At the r2SCAN level, Ba3Cu3Zn8 (space group Immm, #71) shows a bare conduction-electron plasma energy E_p of 3.90 eV, a lowest principal unscreened plasma frequency of 2.87 eV, a first (lowest) plasmon energy of 9.57 eV, a −ε′/ε″ (633 nm) of 0.48, a solar-weighted absorptance of an optically thick sample of 39 % and a visible light transmittance of a 10 nm film of 35 %.
According to r2SCAN+U, Cr3O8 (space group Pnnm, #58) has a conduction-band density-of-states effective mass of 5.4 mₑ, an effective density of states in the conduction band at 300 K of 3.2e+20 per cm³, an energy distance to the next-lowest conduction band with the same spin orientation of 0.00 eV, an opposite-spin CB edge relative to the overall CB minimum of 0.93 eV, an effective hole mass of 2.2 mₑ and an effective hole mass for density of states calculations of 2.2 mₑ.
At the r2SCAN+rVV10 level, Cs3LaBi2Te6 (space group C2/m, #12) shows a Bi NQCC (absolute value) of 36.3 MHz and a highest nuclear quadrupole resonance frequency of bismuth of 6.05 MHz.
According to r2SCAN+rVV10 shifted to the HSE06 gap, RbAgZrSe2S (space group P21/m, #11) has a calculated absorption threshold measured from the band-gap energy of 0.90 eV, a direct absorption onset at α = 10 μm⁻¹ of 2.54 eV, an α_direct at λ = 589 nm of 1.7 per μm and a limiting efficiency of a 0.5-micrometre-thick solar cell based on the direct absorption spectrum of 16.4 %.
At the r2SCAN+U+rVV10 level, NaTl3Mn2Cl8 (space group P-3m1, #164) shows an AFM ordering temperature (T_N) of 0.90 K, a mean-field transition temperature T_MF of 2.6 K, a Weiss temperature of -7.3 K and a bandwidth of the spin-wave dispersion of 0.45 meV.
According to r2SCAN, CoIn8 (space group P-62m, #189) has a net spin moment of 0.00 μB per atom.
At the r2SCAN level, Zr2Ni3AuAl2 (space group P3m1, #156) shows a (ρλ)_max (worst transport axis) of 78.7 ×10⁻¹⁶ Ω m².
At the r2SCAN level, ScHfP2 (space group R-3m, #166) shows a mean atomic volume of 18.2 Å³/atom.
According to r2SCAN, HfZr2Ni3PdAs4 (space group Pm) has a mean atoms-in-molecules (AIM) basin volume for Hf of 13.7 Å^3, a mean atoms-in-molecules (AIM) basin volume for Zr of 13.7 Å^3, a mean atoms-in-molecules (AIM) basin volume for Ni of 13.3 Å^3, a mean atoms-in-molecules (AIM) basin volume for Pd of 17.3 Å^3 and a mean atoms-in-molecules (AIM) basin volume for As of 20.8 Å^3.
According to r2SCAN, WFeCo2 (space group Fm-3m) has a net spin moment of 1.58 μB per atom.
According to r2SCAN, BiScO3 (bismuth scandate) (space group R3m, #160) has a shear modulus G of 41.6 GPa, a Young's modulus of elasticity of 108 GPa, a lateral contraction ratio ν of 0.30, a D_calc of 6.83 g/cm3, an inverse volume compressibility of 87.8 GPa and a universal anisotropy of 0.84.
According to r2SCAN, MoNiIr (space group Imm2, #44) has a density of states at the Fermi level of 0.70 per eV per atom.
At the r2SCAN level, HoCuGe (space group P63/mmc) shows a spectral reflectance R(λ) at 450 nm of 37 %, a spectral reflectance R(λ) at 550 nm of 52 %, a spectral reflectance R(λ) at 633 nm of 62 % and a spectral reflectance R(λ) at 650 nm of 61 %.
At the r2SCAN+rVV10 level, BaAg2SiTeS3 (space group P1, #1) shows an average Bader charge of Ag of 0.31 e, an average Bader charge of Ba of 1.50 e, an average Bader charge of Si of 2.34 e, an average Bader charge of Te of -0.69 e and an average Bader charge of S of -1.26 e.
According to r2SCAN, Ba2SrGa2 (space group Immm, #71) has a density of states at the Fermi level of 0.55 per eV per atom.
At the r2SCAN+rVV10 level, Mo2Te3Se (space group P3m1) shows a VB1–VB2 splitting of 0.39 eV.
At the r2SCAN level, Ca2MgPd4Ge3 (space group P-4m2, #115) shows a dip position in the reflection spectrum of 400 nm and a reflectance at the local minimum of the reflection spectrum of 33 %.
At the r2SCAN level, Ca6Ni2Cu (space group Immm, #71) shows a small-sphere absorption in water over the 400–700 nm range of 34 μm²/μm³ and a small-sphere absorption in water over the 700–1350 nm range of 6.6 μm²/μm³.
At the HSE06 level, La2CoO5 (space group Pnma) shows a largest magnitude of the magnetisation integrated over one Co-centred atomic sphere of 2.36 μ_B and a largest magnitude of the magnetisation integrated over one O-centred atomic sphere of 0.19 μ_B.
According to r2SCAN, Pd4Zn5Al (space group C2/m, #12) has a mean atomic volume of 14.0 Å³/atom.
At the r2SCAN level, Pd3AuB (space group C2/m, #12) shows a Pd 4d partial density of states at the Fermi level per eV per Pd atom of 0.22, an Au 5d partial density of states at the Fermi level per eV per Au atom of 0.13 and a B 2p partial density of states at the Fermi level per eV per B atom of 0.28.
According to r2SCAN, ZrGaAl6 (space group Cmmm, #65) has a NN Al–Al separation of 2.58 Å, a closest Ga–Al contact distance of 2.74 Å and a closest Zr–Al contact distance of 2.79 Å.
According to r2SCAN, Y6PtSe5 (space group C2/m) has a bulk modulus B_0 of 66 GPa.
At the r2SCAN level, Sc3RhGa3Ge2 (space group P-62m, #189) shows a small-sphere absorption in water over the 400–700 nm range of 9.3 μm²/μm³ and a small-sphere absorption in water over the 700–1350 nm range of 3.4 μm²/μm³.